DFT results

- Al2K3O12P3 (space group Pna21, orthorhombic): DFT-HSE06 computed least direct gap 6.29 eV, computed band gap with spin-orbit coupling 6.29 eV